Calculated properties

compound, system, method, remark, result
bare Ru(0001), "reaction Ru(chd)(CO)3 → C9H7O3Ru* + H* (by C-H scission; Ru(chd)(CO)3 = tricarbonyl(1,3-cyclohexadiene)ruthenium) at a full inhibitor layer of butanal (bound by butanal → C4H7O* + ½ H2; 3.8 per nm²), 1.57 nm² cell", r2SCAN+rVV10, "not checked against measurements; a product has no bond to the surface, and might desorb; the inhibitors move aside, over an unknown barrier", "ΔE, separated reactants → adsorbed products 0.34 eV"
the reaction MoOF* → MoF* + O* on Mo(110) precovered with 8.9 C per nm², 1.12 nm² cell, r2SCAN+rVV10//rev-vdW-DF2, "this method puts whole depositions too far uphill; the surface itself rearranges; the layer rearranges into a higher form than its reference, and a lower one may exist; an adsorbed state may be short-lived; the layer has a lower arrangement that the search missed; may include a further rebuilding of the surface", energy of reaction with all species adsorbed separately -1.01 eV